crystal	space group	system	functional	remark	surface energy [J/m²]
Cu2CdSnTe3Se	Cm	(001) surface	r²SCAN+rVV10	-	0.40
Ca2Ta2O7	Imma	(110) surface	r²SCAN	-	1.05
tetragonal Co$_{2}$BaGe$_{2}$	I4/mmm	(001)-oriented surface	r²SCAN	-	0.82
triclinic SnHgAg$_{2}$SeS$_{3}$	P1	(011)-oriented surface	r²SCAN+rVV10	-	0.39
Ba24MnSn7O40	I-4	(112) surface	r²SCAN	-	0.63
tetragonal GaCd$_{2}$AgS$_{4}$	I-42m	(001)-oriented surface	r²SCAN	-	0.57
hexagonal Pd$_{5}$Sr	P6/mmm	(30-31)-oriented surface	LDA	-	1.63
Pt7Cu	Fm-3m	(111) surface	r²SCAN	-	1.72
Cd2InBi5	C2/m	(001) surface	r²SCAN+rVV10	perhaps lowered by a distortion	0.46
monoclinic NiV$_{23}$Sc$_{4}$Ge$_{24}$	C2	(010)-oriented surface, no spin	GGA-PBEsol	-	1.78
CeCu4Al	Cmmm	(201) surface	GGA-PBEsol	-	1.63
tetragonal Hf$_{2}$Ge	I4/mcm	(101)-oriented surface	GGA-PBEsol	-	2.19
FeNiAs4	P2/m	(110) surface	r²SCAN	-	0.94
Ba17HgCr12S36	P1	(110) surface	r²SCAN	-	0.59
cubic RhGdTe	F-43m	(331)-oriented surface	r²SCAN+rVV10	may be polar	1.31
trigonal Ti$_{2}$ScN$_{2}$	P-3m1	(01-12)-oriented surface	r²SCAN+rVV10	-	1.77